{"compound": "Fe2BaB2O7", "space_group": "No. 155", "system": "Ru on the Fe site (RuFe), 1/6 substitution", "method": "r2SCAN meta-GGA", "remark": "not the ground state", "computed widest gap near the Fermi level [eV]": 0.732, "computed gap between filled and empty levels [eV]": 0.732}
{"compound": "Nb2BAs", "space_group": "P63/mmc", "method": "SevenNet-0 (machine-learned potential)", "shear modulus (Hill average) [GPa]": 45.64, "Young's modulus (Hill average) [GPa]": 126.9, "elastic constant C11 [GPa]": 243.5, "elastic constant C12 [GPa]": 180.2, "elastic constant C13 [GPa]": 153.1, "elastic constant C33 [GPa]": 280.3}
{"compound": "Ni4PdTi", "space_group": "No. 216", "system": "neutral interstitial C (C_{i}), calculated in a cell of 24 atoms", "method": "r2SCAN meta-GGA", "density of states within about 0.4 eV of the Fermi level [states/eV per atom]": 0.907}
{"compound": "FeLa2MgS6", "space_group": "No. 148", "method": "PBEsol+DMFT", "largest lasting moment of a d shell in the paramagnet [μB]": 1.673, "largest instantaneous moment of a d shell [μB]": 2.125}
{"compound": "Rh3W(10-11) surface", "space_group": "No. 194", "system": "thickness t = 15.9 Å", "method": "HSE06 hybrid DFT", "remark": "doubtful: it includes the strain energy of another functional's geometry", "surface energy [J/m2]": 3.13}
{"compound": "IrB (iridium monoboride)", "system": "(100)-oriented film, film thickness ~8 Å", "method": "DFT-LDA", "remark": "doubtful", "density of states within about 0.2 eV of the Fermi level [states/eV per atom]": 0.502}
{"compound": "Al2VTi3N2(11-20) surface", "space_group": "No. 156", "system": "thickness t = 7.3 Å", "method": "HSE06 hybrid DFT", "density of states within about 0.2 eV of the Fermi level [states/eV per atom]": 0.407}
{"compound": "ordered InTe0.25S0.75", "space_group": "No. 6", "system": "Ge on the In site (GeIn) (site 3 of 4), 6.25% Ge doping", "method": "DFT (PBEsol)", "remark": "doubtful: it relaxed to a cell whose proportions differ from the given one's by over 8%", "net spin moment of the cell [μB]": 0.440, "largest spin moment on one atom [μB]": 0.060}
{"compound": "YBO2Se(100) surface", "space_group": "No. 36", "system": "thickness t = 11.2 Å", "method": "DFT (PBEsol)", "electron affinity [eV]": 2.51}
{"compound": "Hg5CdTe6", "space_group": "No. 156", "system": "neutral vacancy on the Hg sublattice (VHg) (site 4 of 5), pure-element reservoirs, 36-atom supercell", "method": "r2SCAN+SOC", "remark": "doubtful: it includes the strain energy of another functional's geometry", "formation energy [eV]": 1.48}
{"compound": "NaRbO(100) surface", "space_group": "No. 129", "system": "thickness t = 4.0 Å", "method": "HLE17", "ionization potential [eV]": 2.48}
{"compound": "RhMo2V3(101) surface", "space_group": "No. 123", "system": "thickness t = 11.5 Å", "method": "HISS", "remark": "doubtful: it includes the strain energy of another functional's geometry", "surface energy [J/m2]": 3.10}
{"compound": "SnCdRb2Te4", "space_group": "No. 121", "method": "r2SCAN meta-GGA", "volume [Å³/atom]": 37.4}
{"compound": "KV2Br2Cl4", "space_group": "C2", "method": "DFT (PBEsol)", "magnetic moment [μB/atom]": 0.56}
{"compound": "CoSrSi", "space_group": "No. 129", "system": "neutral vacancy on the Si sublattice (VSi), calculated in a cell of 24 atoms", "method": "DFT (PBEsol)", "density of states within about 0.4 eV of the Fermi level [states/eV per atom]": 0.754}
{"compound": "Al9Fe2Ba", "space_group": "No. 191", "system": "neutral interstitial C (C_{i}), pure-element reservoirs, 24-atom supercell", "method": "r2SCAN meta-GGA", "remark": "doubtful: it includes the strain energy of another functional's geometry", "formation energy [eV]": 2.30}